First-principles data

tetragonal Y$_{2}$Sc$_{2}$CSb$_{2}$ (I4/mmm)
functional: PET-MAD-S 1.6 (machine-learned potential)
ΔH$_{f}$: -1.1 eV per atom

tetragonal K$_{2}$MgGeS$_{4}$ (I$\bar{4}$2m)
functional: HSE06
ΔH$_{f}$: -1.1 eV per atom

PtPd2Te6 (R-3)
functional: r²SCAN
ΔH$_{f}$: -0.4 eV per atom

triclinic Ba$_{2}$Ru$_{7}$O$_{18}$ (P$\bar{1}$)
functional: r²SCAN+rVV10
remark: doubtful: it includes the strain energy of another functional's geometry
ΔH$_{f}$: -1.5 eV per atom

Hf2TaIr (P4/mmm)
functional: r²SCAN
ΔH$_{f}$: -0.5 eV per atom

orthorhombic W$_{2}$B$_{3}$ (Imm2)
functional: revTPSS
remark: doubtful: it includes the strain energy of another functional's geometry
ΔH$_{f}$: -0.4 eV per atom

Na3Ba3AsSb2 (P-62m)
functional: PET-OMat-S (machine-learned potential)
ΔH$_{f}$: -0.8 eV per atom

tetragonal Ag$_{2}$GaBO$_{4}$ (I$\bar{4}$)
functional: MACE-MPA-0 (machine-learned potential)
ΔH$_{f}$: -1.4 eV per atom

monoclinic Sn$_{5}$GeSe$_{6}$ (C2/m)
functional: GGA-PBEsol
ΔH$_{f}$: -0.4 eV per atom

monoclinic AuAgBiSe$_{3}$ (P2$_{1}$/m)
functional: MS-B86bl
remark: doubtful: it includes the strain energy of another functional's geometry
ΔH$_{f}$: -0.1 eV per atom

orthorhombic ordered GaSb$_{0.5}$As$_{0.5}$ (Cmmm)
functional: GGA-PBEsol
ΔH$_{f}$: -0.1 eV per atom

half-Heusler ZrNiGe
functional: HSE06
remark: doubtful: it includes the strain energy of another functional's geometry
ΔH$_{f}$: -0.9 eV per atom

ZrPd2Al5 (I4/mmm)
functional: MACE-MPA-0 (machine-learned potential)
ΔH$_{f}$: -0.7 eV per atom

tetragonal K$_{3}$In$_{2}$Br$_{5}$ (I4/mmm)
functional: OFR2
remark: doubtful: it includes the strain energy of another functional's geometry
ΔH$_{f}$: -1.5 eV per atom

trigonal Lu$_{2}$SnCl$_{2}$ (P$\bar{3}$m1)
functional: r²SCAN
remark: doubtful: it includes the strain energy of another functional's geometry
ΔH$_{f}$: -1.6 eV per atom

tetragonal Sr$_{2}$AlO$_{4}$ (I4/mmm)
functional: GGA-PBEsol
ΔH$_{f}$: -2.7 eV per atom

V$_{2}$CSn MAX phase (P6$_{3}$/mmc)
functional: GGA-PBEsol
ΔH$_{f}$: -0.4 eV per atom

rhombohedral Mo$_{3}$PtSe$_{4}$Te$_{4}$ (R3m)
functional: PET-MAD-S 1.6 (machine-learned potential)
ΔH$_{f}$: -0.5 eV per atom

ε1-copper germanide
functional: PET-OMat-S (machine-learned potential)
ΔH$_{f}$: 0.0 eV per atom

cubic MgPdAuZn (F$\bar{4}$3m)
functional: PET-OMat-S (machine-learned potential)
ΔH$_{f}$: -0.5 eV per atom

monoclinic Ti$_{4}$AlSb (C2/m)
functional: r²SCAN
ΔH$_{f}$: -0.4 eV per atom

SrPd2ZnAl (I-4m2)
functional: PET-OMat-S (machine-learned potential)
ΔH$_{f}$: -0.6 eV per atom

Al₂PbSrO₆ (Fm3̄m, cubic)
functional: RPA@r²SCAN
ΔH$_{f}$: -2.4 eV per atom

monoclinic ordered AgAlS$_{0.5}$Te$_{1.5}$ (C2)
functional: r²SCAN
ΔH$_{f}$: -0.5 eV per atom

Zr2NbTi3Ge2Si (Amm2)
functional: GGA-PBEsol
ΔH$_{f}$: -0.8 eV per atom

orthorhombic Nb$_{3}$TeSe (Fmm2)
functional: PET-MAD-S 1.6 (machine-learned potential)
remark: doubtful: it includes the strain energy of another functional's geometry
ΔH$_{f}$: -0.6 eV per atom

orthorhombic LuInO$_{3}$ (Pnma)
functional: GGA-PBEsol
ΔH$_{f}$: -2.5 eV per atom

orthorhombic PrAuAl (Pnma)
functional: GGA-PBEsol
ΔH$_{f}$: -0.7 eV per atom

La2PtSi2 (C2/m)
functional: HSE06
remark: doubtful: it includes the strain energy of another functional's geometry
ΔH$_{f}$: -1.1 eV per atom

CaBe2P2 (P-3m1)
functional: rSCAN
remark: doubtful: it includes the strain energy of another functional's geometry
ΔH$_{f}$: -0.9 eV per atom

HfRhCuAl (F-43m)
functional: GGA-PBEsol
ΔH$_{f}$: -0.6 eV per atom

monoclinic Mg$_{6}$SSe$_{5}$ (C2/m)
functional: optB86b-vdW
remark: doubtful: it includes the strain energy of another functional's geometry
ΔH$_{f}$: -1.4 eV per atom